Task: estimate the PW91 result for Rb2LiTe3 (rubidium lithium telluride) (Cmcm) (remark: doubtful).
Answer: DOS within ~0.4 eV of E_F 0.434 states/eV per atom

Task: estimate the DFT-LDA result for intermetallic Fe2PtNi9 (P4/mmm) (uniaxial [100] strain of +1%).
Answer: DOS within ~0.4 eV of E_F 1.139 states/eV per atom, spin polarization around the Fermi energy -50.74 % and maximum spin magnetic moment on a single atom 2.777 μB

Q: What does r2SCAN meta-GGA give for Hf2Zr3TaN6 (hafnium zirconium tantalum nitride) (P3m1) (-4.5% biaxial strain in (0001), no Poisson relaxation)?
A: The DOS within ~0.4 eV of E_F is 0.280 states/eV per atom, the E_strained − E_unstrained is 113.4 meV atom⁻¹ and the average in-plane stress (tensile positive) is -38.06 GPa.

Task: estimate the WC result for Ta5WN6 (tantalum tungsten nitride) (Pmm2).
Answer: DOS within ~0.4 eV of E_F 0.206 states/eV per atom

Q: What does r2SCAN meta-GGA give for intermetallic Au2In3Sn (R3m)?
A: The DOS within ~0.4 eV of E_F is 0.323 states/eV per atom.

Q: What does DFT (PBEsol) give for intermetallic NbMoAl10 (R-3) (uniaxial ε_[0001] = -3%, ε_⊥ = 0)?
A: The DOS within ~0.4 eV of E_F is 0.201 states/eV per atom, the E_strained − E_unstrained is 13.23 meV atom⁻¹ and the uniaxial normal stress (compression negative) is -9.245 GPa.

Q: What does DFT (PBE) give for intermetallic YBi2 (Cmce) (+3.6% shear deformation between [001] and [100])?
A: The DOS within ~0.4 eV of E_F is 0.429 states/eV per atom, the E_strained − E_unstrained is 1.357 meV atom⁻¹ and the shear stress σ_s is 0.261 GPa.

Task: estimate the PW91 result for Ti2CrN3 (titanium chromium nitride) (Immm).
Answer: DOS within ~0.4 eV of E_F 0.413 states/eV per atom, spin polarization around the Fermi energy -11.03 % and maximum spin magnetic moment on a single atom 1.944 μB